r²SCAN predicts that Sb incorporated on the Ga sublattice (Sb_{Ga}) in alpha-gallium sesquioxide in R-3c, no. 167 (q = +2) has a separation between the antimony atom and each of its 3 nearest oxygen atoms of 1.95 Å, a radial force constant kr between Sb and each of its 3 nearest O neighbours of 14.7 eV/Å², a Sb–O distance (4th to 6th nearest O atoms) of 2.02 Å and a k_stretch(Sb–O) for the 4th–6th nearest O of 9.4 eV/Å².